First-principles data

LAK predicts that orthorhombic CoMgF4 [Cmmm] has a net spin moment of 0.5 μB per atom. PBEsol0 gives Sn2Ge2SSe3 [Pm] (at 4 GPa) a calculated band-gap energy of 1.3 eV. r²SCAN gives orthorhombic YGa2N3 [Cmcm] an atomic volume of 12 Å³/atom. PBEsol gives rhombohedral La2MnFeO6 [R-3] (+2% uniaxial strain along [0001], other dimensions held) (remark: not the ground state) an average distance from each atom to its closest neighbor of 2.038 angstrom, a smallest first-neighbour distance of oxygen of 1.940 angstrom and a d_max from O to its first coordination shell of 2.032 angstrom. LDA predicts that a 2D slab of TiSe2 (remark: without LO-TO splitting) has a top zone-centre optical mode of 312 cm-1. r²SCAN gives monoclinic Au2CuSn3 [Cm] (-2% biaxial strain in the (010) plane) (remark: doubtful) a density of states within about 0.4 eV of the Fermi energy of 0.347 states/eV per atom. rSCAN predicts that tetragonal HSe [P41212] has an electron effective mass m* of 0.86 m_e. optB88-vdW gives monoclinic TaPtSe4 [P2/m] a heat of formation of -0.5 eV/atom. WC gives orthorhombic CoNiCu2 [Pmm2] a density of states within about 0.2 eV of the Fermi energy of 0.908 states/eV per atom, a spin polarization P close to the Fermi level of -54.48 % and a largest atomic spin magnetic moment of 1.701 Bohr magnetons. r²SCAN predicts that rhombohedral La2ScAlO6 [R-3] (+1% uniaxial strain along [1-100]) has a hole effective mass (harmonic mean over directions) of 1.408 m_e. LAK predicts that hexagonal ordered Na0.5Li0.5Se [P-6m2] (remark: doubtful: it includes the strain energy of another functional's geometry) has an energy relative to the P63/mmc ordering of -14.40 meV atom⁻¹. PBEsol gives cubic Cs2CdPbI6 [Fm-3m] a calculated minimum direct band gap of 1.623 eV.